{"compound": "hydrogen-passivated Si(100)-2×1 surface with one H bonded to each dimer Si atom", "system": "reaction Si-H* + W(NtBu)2(NMe2)2 → Si-NMe2* + WH(NtBu)2(NMe2) (ligand's swap with surface hydrogen), 1.18 nm² surface cell", "method": "r²SCAN+rVV10", "Si-N distance at the transition state (a bond that the reaction forms) [Å]": 2.55, "W-H distance at the transition state (a bond that the reaction forms) [Å]": 2.50, "Si-H distance at the transition state (a bond that the reaction breaks) [Å]": 1.51, "W-N distance at the transition state (a bond that the reaction breaks) [Å]": 2.05}
{"compound": "α-cristobalite SiO2(101) with 4.9 single silanols per nm²", "system": "reaction O-SiH3* + MeNH2 → O-SiH2(NHMe)* + H2 (co-reactant's ligand exchange; following O-H* + SiH3(NiPr2) → O-SiH3* + HNiPr2; the grafted Si is bonded to one O of the surface), 1.63 nm² cell", "method": "r²SCAN+rVV10", "Si-N distance at the transition state (a bond that the reaction forms) [Å]": 1.86, "H-O distance at the transition state (a bond that the reaction forms) [Å]": 1.70, "H-H distance at the transition state (a bond that the reaction forms) [Å]": 0.94, "N-H distance at the transition state (a bond that the reaction breaks) [Å]": 1.05, "O-H distance at the transition state (a bond that the reaction breaks) [Å]": 1.29, "Si-H distance at the transition state (a bond that the reaction breaks) [Å]": 1.88}